Computed values

* hexagonal RbIn₂TlSe₄ [P6̄m2]: DFT (PBEsol) E_f -0.66 eV per atom
* ZnTiN2 [P3m1]: r2SCAN meta-GGA electron effective mass m* 1.73 mₑ
* orthorhombic MgZr₃Ir₂NiGa₂ [Amm2]: SOGGA D(E) averaged from about 0.2 eV below to about 0.2 eV above E_F 0.581 states/eV per atom
* hexagonal Hg₂WMoN₄ [P6̄m2]: r2SCAN meta-GGA computed band-gap energy 0.00 eV
* rhombohedral cadmium metagermanate (CdGeO₃) [R3̄c], under 10 GPa pressure: DFT (PBEsol) lowest optical-branch frequency at the BZ center (negative for an imaginary mode) 92.45 cm⁻¹, orientationally averaged electronic relative permittivity ε_r,∞ 4.900, mean long-wavelength refractive index 2.214
* rhombohedral barium hexafluoronickelate(IV) (BaNiF₆) [R3̄m], +4.5% isotropic strain within the (0001) plane: AM05 (remark: doubtful) electron effective mass m* 2.48 mₑ
* perovskite potassium tantalate, initial symmetry P4mm: DFT (PBEsol) bulk modulus K 204 GPa [measured: bulk modulus = 235 GPa (cubic perovskite, adiabatic)]
* cubic ScCu₇O₁₂ [Im3̄], +3% biaxial strain parallel to (110), zero out-of-plane strain: r2SCAN meta-GGA mean nearest-neighbour distance 1.932 Å, shortest O nearest-neighbour distance 1.868 Å, longest O–neighbour distance in the first coordination sphere 1.993 Å
* rhombohedral InBi₂Te₄ [R3̄m], R3̄m configuration, 20% heteroatomic pairs: r2SCAN+D3(BJ) theoretical density 7.399 g/cm^3, mean nearest-neighbour distance 3.046 Å, a-axis length 4.358 Å, c lattice constant 85.40 Å
* hexagonal LuVN₂ [P6₃/mmc]: PET-OMAD-S (machine-learned potential) C44 161.1 GPa, Hill-averaged Poisson ratio 0.202, v_L (polycrystal) 6.863 km/s, polycrystalline transverse sound velocity 4.192 km/s, elastic Debye temperature θ_D 635.7 K
* orthorhombic RuPd₃Co₂Si₃ [Amm2]: r2SCAN meta-GGA bulk modulus K 186 GPa
* orthorhombic Sr₂Cu₂O₅ [Pbam], uniaxial [001] strain of -2%: PBEsol+DMFT long-time d-shell moment in the paramagnet (maximum over sites) 0.011 μ_B, largest equal-time local magnetic moment of any d shell 0.861 μ_B, effective mass enhancement 1.151
* tetragonal Ga₃NAs₂ [I4̄m2]: PET-OMAD-S (machine-learned potential) lowest optical-branch frequency at the BZ center (negative for an imaginary mode) 65.96 cm⁻¹
* monoclinic KNiSbBr₂Cl₄ [C2]: DFT-LDA electron effective mass m* 4.39 mₑ
* trigonal Ca₂YS₃ [P3̄m1]: DFT-LDA computed band-gap energy 0.00 eV
* rhombohedral KScBi₂O₆ [R3], R3 configuration, 38% heteroatomic pairs: r2SCAN meta-GGA E_f -1.91 eV per atom
* orthorhombic PtCuPTe₂ [Cmc2₁]: r2SCAN meta-GGA elastic Debye temperature θ_D 259.1 K
* orthorhombic Cs₂PdTe₂ [Immm]: r2SCAN meta-GGA electron effective mass m* 0.65 mₑ
* orthorhombic YCd₂ [Cmcm]: vdW-DF3-opt2 E_f -0.31 eV per atom
* trigonal ZrNbI₆ [P3̄1m]: mTASK (remark: doubtful: a missing or small moment may come from starting with too little spin, or none) D(E) averaged from about 0.2 eV below to about 0.2 eV above E_F 1.044 states/eV per atom
* triclinic CsGeTaS₅ [P1̄]: DFT (PBEsol) volume 26.0 Å^3/atom
* cubic WPt₇ [Fm3̄m]: MACE-MPA-0 (machine-learned potential) E_f -0.08 eV per atom
* monoclinic Cd₂Zn₂Se₃Te [C2]: PBE0 computed minimum direct energy gap 2.405 eV
* Cs6TaNbS8 [P-43m]: DFT (PBEsol) lowest optical-branch frequency at the BZ center (negative for an imaginary mode) -31.08 cm⁻¹, strong-absorption edge at α = 10 × 10⁴ cm⁻¹ 2.886 eV, optical reflectivity at a wavelength of 589 nm 16.69 %, n at 589 nm 2.381, 589 nm extinction coefficient 0.000, n at 193 nm 2.107